At the HSE06@PBE level, orthorhombic Mg3Zn5O8 [Imm2] ((010)-plane biaxial strain: +1.5%) shows a computed bandgap of 3.2 eV.
At the DFT-PBE level, CsTiCl3 [P63/mmc] shows a V/N of 29 A^3/atom.
At the GLLB-SC level, trigonal AlBN2 [P3m1] (under biaxial strain of +3% in the (0001) plane, other dimensions fixed) shows a harmonic average of the effective mass of holes over crystal directions of 0.809 m0.
At the DFT-PBE level, tetragonal Pb2MoWO8 [I-4] (-3% strain applied along the [110] axis) (remark: doubtful) shows a harmonic average of the effective mass of holes over crystal directions of 1.433 m0.
According to DFT (LDA), hexagonal NbReS4 [P-6m2] has a N(E) within ~0.2 eV of EF of 0.754 states/eV per atom and a maximum local spin moment of 0.001 μ_B.
According to optB88-vdW, trigonal WNbS2Se2 [P3m1] has a N(E) within ~0.2 eV of EF of 0.496 states/eV per atom, a Hill shear modulus of 27.09 GPa, a Hill-averaged Young's modulus of 69.02 GPa, a stiffness matrix element C11 of 175.4 GPa, a stiffness matrix element C12 of 51.23 GPa and a stiffness matrix element C13 of 11.44 GPa.
According to PET-OMAD-S (machine-learned potential), β′-AgZn (+1% strain along the [111] axis, no transverse cell relaxation) has a strain energy of 0.853 meV atom⁻¹ and a uniaxial normal stress (compression negative) of 1.779 GPa.
According to rVV10, ZrSe2 [P21/c] has a Hill shear modulus of 27.78 GPa, a Hill-averaged Young's modulus of 70.45 GPa, a Poisson's ratio (Hill) of 0.268, a speed of sound (longitudinal, polycrystalline) of 3.932 km s⁻¹ and a polycrystalline transverse sound velocity of 2.215 km s⁻¹.
According to DFT-PBE, cubic Zn4TeSe3 [P-43m] (4 GPa) has a computed bandgap of 1.1 eV.
At the PBEsol+SOC level, trigonal B2AlP2Sb [P3m1] shows an effective mass of electrons of 0.36 m0.
According to PBE+SOC, ScAuGe [P63mc] (at 10 GPa) (remark: doubtful) has a N(E) within ~0.2 eV of EF of 0.187 states/eV per atom.
At the DFT-PBE level, Mn3Sn [P63/mmc] shows an E_f of 0.1 eV/atom.